Computed values

optB86b-vdW on r2SCAN geometries gives interstitial Hf in Ta4N5 in I4/m (remark: not checked against measurements; it pushes an atom of Ta off its site) a solution energy of Hf relative to bulk Hf of -0.95 eV.
PBEsol on r2SCAN geometries gives an extra W atom in porous organosilicate glass (SiCOH) with two methyl groups to three Si (charge 0, mean over cells' lowest sites) (remark: not checked against measurements; the glass is a bond-switching model; this method may prefer other sites) a solution energy relative to bulk W of 5.42 eV and a solution energy relative to an isolated W atom of -3.72 eV.
DD-PBE0 on r2SCAN geometries predicts that an interstitial Sr atom in hydrogenated amorphous silicon containing 10 at.% hydrogen (charge +2, Fermi level at mid-gap, mean over cells' lowest sites) (remark: not checked against measurements; a learned potential made the glass; the glass settled further in some cells) has a solution energy relative to an isolated Sr atom of -2.98 eV.
HSE06 on r2SCAN geometries gives an Rh atom dissolved interstitially in amorphous MgAl2O4 (charge +2, Fermi level at mid-gap, mean over cells' lowest sites) (remark: not checked against measurements; a learned potential made the glass) a solution energy relative to an isolated Rh atom of -1.73 eV.
PBEsol on r2SCAN geometries gives a cadmium interstitial defect in ditantalum carbide in P-3m1 (remark: not checked against measurements; it pushes an atom of C off its site) a solution energy of Cd relative to bulk Cd of 8.09 eV.
PBEsol on r2SCAN geometries gives an extra Y atom in amorphous WSi2 (relaxed from the largest voids, mean over sites) (remark: not checked against measurements; a learned potential made the glass) a solution energy relative to bulk Y of -1.34 eV.
r2SCAN meta-GGA predicts that cadmium incorporated on the tantalum sublattice in tantalum mononitride in P-6m2 (remark: not checked against measurements; a structure wasn't relaxed in its final electronic state) has a dissolution energy of Cd with elemental bulk Cd and Ta as reference states of 5.56 eV.
r2SCAN meta-GGA predicts that an Al atom dissolved interstitially in amorphous As2Se3 (charge +3, Fermi level at mid-gap, mean over cells' lowest sites) (remark: not checked against measurements; a learned potential made the glass; the guest binds to a flaw of the glass in some cells) has a solution energy relative to bulk Al of -0.12 eV and a solution energy relative to an isolated Al atom of -3.71 eV.
HSE06 on r2SCAN geometries gives an extra W atom in fluorosilicate glass (SiOF) with 7% F (charge +1, Fermi level at mid-gap, mean over cells' lowest sites) (remark: not checked against measurements; the glass is a bond-switching model) a solution energy relative to an isolated W atom of -1.76 eV.
PBEsol on rescaled r2SCAN geometries gives B at a vacancy trap on the Si sublattice of pentatitanium trisilicide in P63/mcm (B next to 9 Ti, including the vacancy's formation, B taken from B2H6 with release of H2, removed Si referred to the pure element) (remark: not checked against measurements) a solution energy without ZPE correction of 1.40 eV and an E_sol incl. r2SCAN ZPE of 1.04 eV.
rev-vdW-DF2 on r2SCAN+rVV10 geometries gives one Ar atom in amorphous SiO_x network with stoichiometry x = 1.5 (represented by Si44O66) (at one cell's lowest site, centred 3.26 Å from the nearest atom of the undisturbed glass, closest contact Ar to O 3.27 Å) (remark: not checked against measurements; the glass is a bond-switching model) an incorporation energy relative to the isolated gas species (negative if bound) of -0.20 eV.
PBEsol on r2SCAN geometries predicts that molybdenum incorporated on the niobium sublattice in Nb4N3 in I4/mmm (the lowest of the inequivalent sites) (remark: not checked against measurements) has a dissolution energy of Mo with elemental bulk Mo and Nb as reference states of 1.01 eV.
PBEsol on r2SCAN geometries predicts that chromium incorporated on the aluminum sublattice in TiAlN2 in I41/amd (an ordered alloy) (remark: not checked against measurements) has a dissolution energy of Cr with elemental bulk Cr and Al as reference states of 0.87 eV.
r2SCAN+rVV10 on rescaled r2SCAN geometries gives interstitial Br in OsAl in Pm-3m (most stable site, Br next to 2 Al and 4 Os, Br taken from Br2 gas) (remark: not checked against measurements; the small cell strains the interstitial, raising its energy) a solution energy without ZPE correction of 8.16 eV and an E_sol incl. r2SCAN ZPE of 8.20 eV.
r2SCAN+rVV10 on rescaled r2SCAN geometries gives He at a vacancy trap on the Al sublattice of Mo3Al in Pm-3n (He next to 12 Mo, including the vacancy's formation, He taken from He gas, removed Al referred to the pure element) (remark: not checked against measurements) a solution energy without ZPE correction of 6.25 eV and an E_sol incl. r2SCAN ZPE of 6.31 eV.
PBEsol on r2SCAN geometries predicts that a rhodium interstitial defect in hafnium diboride in P6/mmm (remark: not checked against measurements; may not be converged with the cell's size; it pushes an atom of B off its site) has a solution energy of Rh relative to bulk Rh of 8.38 eV.
PBEsol on r2SCAN geometries gives an Mo atom dissolved interstitially in amorphous Hf2Si2O5N2 (charge +4, Fermi level at mid-gap, mean over cells' lowest sites) (remark: not checked against measurements; a learned potential made the glass) a solution energy relative to bulk Mo of 3.54 eV and a solution energy relative to an isolated Mo atom of -3.57 eV.
PBEsol on r2SCAN geometries predicts that tin incorporated on the phosphorus sublattice in molybdenum monophosphide in P-6m2 (rich limits set by the pure elements or spontaneous vacancies, ignoring other compounds) (remark: not checked against measurements) has a dissolution energy of Sn from bulk Sn (Mo-rich) of 1.67 eV and a dissolution energy of Sn from bulk Sn (P-rich) of 3.20 eV.
PBEsol on r2SCAN geometries predicts that an extra Y atom in amorphous SiBCN with 8% H (charge +1, Fermi level at mid-gap, mean over cells' lowest sites) (remark: not checked against measurements; the glass is a bond-switching model; the guest binds to a flaw of the glass in some cells; the glass settled further in some cells) has a solution energy relative to bulk Y of -3.53 eV and a solution energy relative to an isolated Y atom of -8.14 eV.
optB86b-vdW on r2SCAN geometries gives sodium incorporated on the rhodium sublattice in rhodium monosilicide in Pnma (remark: not checked against measurements) a dissolution energy of Na with elemental bulk Na and Rh as reference states of 3.42 eV.
RPBE on r2SCAN geometries gives Cr on Mo's site in MoSi2 in I4/mmm (remark: not checked against measurements; may not be converged with the cell's size) a dissolution energy of Cr with elemental bulk Cr and Mo as reference states of 0.63 eV.
optB86b-vdW on r2SCAN geometries gives Al on Ti's site in TiSi2 in Cmcm (rich limits set by the pure elements or spontaneous vacancies, ignoring other compounds) (remark: not checked against measurements) a dissolution energy of Al from bulk Al (Ti-rich) of 3.62 eV and a dissolution energy of Al from bulk Al (Si-rich) of 1.92 eV.
RPBE on r2SCAN geometries gives silver incorporated on the zirconium sublattice in zirconium monocarbide in Fm-3m (remark: not checked against measurements) a dissolution energy of Ag with elemental bulk Ag and Zr as reference states of 7.13 eV.
r2SCAN meta-GGA predicts that interstitial Sn in TiTaN2 in I41/amd (an ordered alloy) (remark: not checked against measurements; it pushes an atom of N off its site) has a solution energy of Sn relative to bulk Sn of 12.77 eV.
r2SCAN+rVV10 on rescaled r2SCAN geometries predicts that a sulfur interstitial defect in tungsten mononitride in Pm-3m (most stable site, S takes a site of N and pushes that atom out, S next to 4 W and 8 N, host N displaced off the lattice sites, S taken from S2 gas) (remark: not checked against measurements; the lowest interstitial has a host atom off its site, which may take a high barrier to reach; in the undisturbed crystal it would dissolve less, bind to vacancies more strongly and perhaps move faster) has a solution energy without ZPE correction of 2.03 eV and an E_sol incl. r2SCAN ZPE of 2.08 eV.
r2SCAN meta-GGA gives Br at a vacancy trap on the C sublattice of tungsten monocarbide in P-6m2 (Br next to 6 W and 8 C, including the vacancy's formation, Br taken from Br2 gas, removed C referred to the pure element) (remark: not checked against measurements) a solution energy without ZPE correction of 5.82 eV and a ZPE-corrected solution energy of 5.88 eV.
RPBE on rescaled r2SCAN geometries gives F at a vacancy trap on the Ni sublattice of nickel disilicide in Fm-3m (F next to 2 Si, one Si atom moved from its own site to a site of Ni, including the vacancy's formation, F taken from HF with release of H2, removed Ni referred to the pure element) (remark: not checked against measurements) a solution energy without ZPE correction of 4.05 eV and an E_sol incl. r2SCAN ZPE of 4.00 eV.
PBEsol on r2SCAN geometries gives an Ru atom dissolved interstitially in amorphous GeO2 (charge +1, Fermi level at mid-gap, mean over cells' lowest sites) (remark: not checked against measurements; a learned potential made the glass) a solution energy relative to bulk Ru of 2.39 eV and a solution energy relative to an isolated Ru atom of -5.38 eV.
PBEsol on r2SCAN geometries gives interstitial Ti in ZrSi2 in Cmcm (remark: not checked against measurements) a solution energy of Ti relative to bulk Ti of 1.78 eV.
r2SCAN meta-GGA gives an Ru atom dissolved interstitially in amorphous SnO2 (charge 0, mean over cells' lowest sites) (remark: not checked against measurements; a learned potential made the glass; charge or spin leaves the guest in some cells) a solution energy relative to bulk Ru of 0.32 eV and a solution energy relative to an isolated Ru atom of -5.96 eV.
PBEsol on r2SCAN geometries predicts that germanium incorporated on the molybdenum sublattice in trimolybdenum silicide in Pm-3n (remark: not checked against measurements) has a dissolution energy of Ge with elemental bulk Ge and Mo as reference states of 1.91 eV.
PBEsol on rescaled r2SCAN geometries gives an oxygen interstitial defect in molybdenum hemicarbide in Pbcn (most stable site, O taken from O2 gas) (remark: not checked against measurements; the lowest interstitial has a host atom off its site, which may take a high barrier to reach; in the undisturbed crystal it would dissolve less, bind to vacancies more strongly and perhaps move faster) a solution energy without ZPE correction of -0.38 eV and an E_sol incl. r2SCAN ZPE of -0.31 eV.